Calculated properties

[rev-vdW-DF2] B adsorbate on a ferromagnetic Ni(100) slab, 1.8 B atoms/nm², most stable site: vibrational wavenumber of B in the frozen host (lowest of its three modes) = 332 1/cm, frequency ν of the second stiffest of the three localized B modes with the host held fixed = 624 1/cm, highest of the three vibrational frequencies of B (host atoms fixed) = 624 1/cm
[ωB97M-V/SMD//B3LYP-D4] third transition state along the aqueous fluorine anion (F⁻) etching pathway of Sc2O3, modeled as Sc-O bond cleavage in the ScF2(H2O)-OSc(OH)2(H2O) cluster, 3 further explicit waters, etchant at 1 mol/L, a path on which the metal first binds the new group; at this point: Sc-O breaks: Sc(central)–O(leaving) Wiberg index = 0.08, IAO partial charge of the central Sc = 1.44 e, IAO partial charge of the leaving oxygen atom = -0.70 e
[RPBE] MeOH adsorbed on bare TiC(100), coverage 0.82 per nm², intact (remark: the same calculation in r2SCAN+rVV10 missed its lab check): adsorption energy, defined as E(adsorbate/surface) − E(surface) − E(free adsorbate) = -0.23 eV
[DD-PBE0 on HSE06 geometries] ZrHfO4 [Pc, monoclinic], defect pair of an yttrium-for-zirconium substitution and a hydrogen interstitial, polar orthorhombic phase, Hf and Zr in alternate (001) planes, charge +1, spin 1/2, about C1 symmetry, nucleus: O with 2 Hf at 2.10 to 2.15 Å, 1 O at 2.34 Å and 1 Y at 2.40 Å, with the most spin (remark: a lower, rearranged state exists): isotropic part of the ¹⁷O hyperfine tensor = -46.8 MHz, axial component of the ¹⁷O hyperfine tensor, (A∥ − A_iso)/2 = -91.7 MHz, quadrupolar coupling constant χ of oxygen-17 = -9.81 MHz, Voronoi spin population of the atom = 0.587 electrons
[r2SCAN+rVV10] a single Al adatom at an A step (with a square microfacet) of Os(0001): energy at the lower step edge relative to the terrace = -1.452 eV
[DFT (r2SCAN)] In-Ga-Zn oxide (amorphous, 1:4:1 metal atomic ratio), In atom (with a share of the trapped electrons; neighbours O at 2.14, 2.21 and 2.22 Å; nearest metal In at 2.86 Å; 5.94 Å from the defect) at interstitial H (charge -1; as a hydroxyl; nearest metals Ga at 2.4 Å, Ga at 2.5 Å, Ga at 2.6 Å, Ga at 3.0 Å and In at 3.1 Å) (remark: not checked against measurements; a learned potential made the glass; metals trap two of the electrons, and in HSE06 such forms are almost never as stable as charge +1; without the cell's charged background, about 0.2 eV higher per unit of positive charge; with the core hole its sign may differ): In 1s XPS binding energy shift (initial-state approximation) referenced to the mean of all In sites in the defect-free film = 0.36 eV, defect-induced initial-state shift in the In 1s binding energy of the same atom = -0.31 eV
[DFT (r2SCAN)] In-Ga-Zn oxide (amorphous, 10:1:1 metal atomic ratio), O atom (of a hydroxyl; neighbours In at 2.13 Å (which has 5 O), In at 2.16 Å (6 O); H at 0.986 Å; 0.99 Å from the defect) at interstitial H (charge -1; as a hydroxyl; nearest metals In at 2.4 Å, In at 2.5 Å, In at 2.7 Å, In at 2.9 Å and Ga at 3.2 Å) (remark: not checked against measurements; a learned potential made the glass; it may ionize in a larger cell; metals trap two of the electrons, and in HSE06 such forms are almost never as stable as charge +1; includes a lasting rearrangement of the glass; without the cell's charged background, about 0.2 eV higher per unit of positive charge; with the core hole its sign may differ): O 1s XPS binding energy shift (initial-state approximation) referenced to the mean of all O sites in the defect-free film = 0.31 eV, defect-induced initial-state shift in the O 1s binding energy of the same atom = 0.32 eV
[RPBE on r2SCAN geometries] TaB2 [P6/mmm, hexagonal], hafnium diffusion by exchange with a vacancy, on Ta's site, paired with a vacancy of Ta (remark: not checked against measurements): impurity–vacancy binding energy (positive if attractive) = 0.00 eV
[HSE06-D3(BJ)//r2SCAN+rVV10] hydroxylated monoclinic HfO2(001), with 7.6 bridging OH per nm², reaction O-H* + (O)2SiCl2* → (O)3SiCl* + HCl (later ligand exchange; following O-H* + SiCl4 → O-SiCl3* + HCl and then O-H* + O-SiCl3* → (O)2SiCl2* + HCl; the grafted Si is bonded to three O of the surface), 1.06 nm² cell: calculated electronic gap of the thin slab model with its surface states prior to the reaction step = 5.59 eV, vacuum-aligned highest occupied eigenvalue of the initial slab = -8.12 eV, lowest unoccupied orbital energy of the unreacted slab on the vacuum scale = -2.53 eV, calculated thin-slab band gap including surface states after the reaction and removal of any gaseous product = 5.47 eV, slab HOMO energy vs. vacuum after reaction (any gas-phase product removed) = -7.72 eV, energy of the slab's lowest unoccupied state relative to the vacuum level after reaction and removal of any gas-phase product = -2.25 eV
[DFT (r2SCAN)] amorphous oxide of In and Ga in the atomic ratio 1:5, O atom (neighbours Ga at 1.87 Å (which has 5 O), Ga at 1.89 Å (4 O), In at 2.26 Å (6 O); 4.05 Å from the defect) at an O vacancy holding one H (charge 0; as H on metal; the missing O was bonded to 1 In and 2 Ga; nearest metals Ga at 1.9 Å, In at 2.2 Å, Ga at 2.3 Å, Ga at 3.1 Å and Ga at 3.5 Å) (remark: a learned potential made the glass; this form is never the stable one in HSE06): s-channel spin population in the atom's projector augmented-wave sphere = 0.006 electrons, p-projected spin density integrated over the atomic PAW sphere = 0.047 electrons
[ωB97X-D3(BJ)] the transition state of the gas-phase silylation CuI + Si2Cl6 → Cu(SiCl3) + SiCl3I, singlet path: abs(ν_imag) = 76 1/cm, r_Cu–Si (extra reactant–reactant bond) = 2.29 angstrom, MBO(Cu–Si) for the additional bond between reactants 1 and 2 = 0.64, sum of Hirshfeld charges on the atoms of the first reactant = 0.18 e
[PBEsol ΔSCF on r2SCAN geometries] tetragonal SrTiO3 [I4/mcm], Ag on Ti's site, charge -3, atom: Ti with 6 O at 1.78 to 2.05 Å, 3.9 Å from the defect (remark: such values missed their lab check, which had only other elements; less sure, as charge may have moved towards the hole): Ti 2p binding energy shift with respect to the pristine bulk = -0.65 eV